Calculations on CoRuCu [I4mm] with PBE yield a density of states within about 0.2 eV of the Fermi level of 1.198 states/eV per atom, a mean Fermi velocity of 2.862 10⁵ m/s, a spin polarisation near the Fermi level of -0.07 %, a largest spin moment on one atom of 0.531 μB, a Drude plasma energy (mean over directions) of 5.160 eV and a Drude plasma energy (in the basal plane) of 5.557 eV.
Calculations on GeMoSi3W [P4mm] (+2% biaxial strain in the (001) plane) with LDA yield a density of states within about 0.2 eV of the Fermi level of 0.110 states/eV per atom, an energy relative to the unstrained cell of 16.23 meV/atom and a mean in-plane stress, positive in tension of 9.302 GPa.
Calculations on As3Ga3V2 [R32] with PBE yield a density of states within about 0.2 eV of the Fermi level of 0.606 states/eV per atom, a spin polarisation near the Fermi level of 31.00 % and a largest spin moment on one atom of 0.783 μB.
Calculations on BaTl2 [P6/mmm] with SCAN yield a density of states within about 0.2 eV of the Fermi level of 0.739 states/eV per atom and a mean Fermi velocity of 5.831 10⁵ m/s.